First-principles data

At the r2SCAN level, Sr3Si2B6O16 (P-1, no. 2) shows a Sr RMS displacement per axis at 298 K of 0.083 Å, a Si RMS displacement per axis at 298 K of 0.064 Å, a B RMS displacement per axis at 298 K of 0.070 Å and an O RMS displacement per axis at 298 K of 0.082 Å.
According to r2SCAN, μ-Ta7Fe6 has a Ta RMS displacement per axis at 298 K of 0.061 Å and a Fe RMS displacement per axis at 298 K of 0.062 Å.
According to r2SCAN, AgMgCr4Se8 (F-43m, no. 216) has an Ag RMS displacement per axis at 298 K of 0.117 Å, a Mg RMS displacement per axis at 298 K of 0.109 Å, a Cr RMS displacement per axis at 298 K of 0.097 Å and a Se RMS displacement per axis at 298 K of 0.098 Å.
According to r2SCAN, ordered Cd0.5Zn0.5O (Pna2_1, no. 33) has a Cd RMS displacement per axis at 298 K of 0.108 Å, a Zn RMS displacement per axis at 298 K of 0.096 Å and an O RMS displacement per axis at 298 K of 0.101 Å.
At the r²SCAN+rVV10 level, ordered Hg0.25Zn0.75Se (Pmn2_1, no. 31) shows a Hg RMS displacement per axis at 298 K of 0.152 Å, a Zn RMS displacement per axis at 298 K of 0.121 Å and a Se RMS displacement per axis at 298 K of 0.108 Å.
According to r2SCAN, half-Heusler VCoGe has a V RMS displacement per axis at 298 K of 0.059 Å, a Co RMS displacement per axis at 298 K of 0.058 Å and a Ge RMS displacement per axis at 298 K of 0.061 Å.
According to r2SCAN, Cd4Al6O12S (I-43m, no. 217) has a Cd RMS displacement per axis at 298 K of 0.093 Å, an Al RMS displacement per axis at 298 K of 0.077 Å, an O RMS displacement per axis at 298 K of 0.097 Å and a S RMS displacement per axis at 298 K of 0.093 Å.
At the r2SCAN level, Mg2CdO3 (P-3m1) shows a Mg RMS displacement per axis at 298 K of 0.069 Å, a Cd RMS displacement per axis at 298 K of 0.068 Å and an O RMS displacement per axis at 298 K of 0.071 Å.
According to r2SCAN, Pb(N3)Cl (P2_1/m, no. 11) has a Pb RMS displacement per axis at 298 K of 0.155 Å, a N RMS displacement per axis at 298 K of 0.137 Å and a Cl RMS displacement per axis at 298 K of 0.131 Å.
At the r²SCAN+U level, LiCeO2 (P21/c) shows a Li RMS displacement per axis at 298 K of 0.120 Å, a Ce RMS displacement per axis at 298 K of 0.069 Å and an O RMS displacement per axis at 298 K of 0.085 Å.
At the r²SCAN+rVV10 level, tetragonal BiOCl (P4/nmm, no. 129) shows a Bi RMS displacement per axis at 298 K of 0.087 Å, an O RMS displacement per axis at 298 K of 0.085 Å and a Cl RMS displacement per axis at 298 K of 0.108 Å.
At the r²SCAN+U level, Mn5O8 (C2/m, no. 12) shows a Mn RMS displacement per axis at 298 K of 0.065 Å and an O RMS displacement per axis at 298 K of 0.073 Å.